DFT results

## Fe3AlSiGe [P4/mmm]
DFT (r2SCAN) results
N(E) within ~0.4 eV of EF: 0.594 states/eV per atom

## ordered Sn3.5Si0.5C3 [R3m]
DFT (LDA) results
N(E) within ~0.4 eV of EF: 0.245 states/eV per atom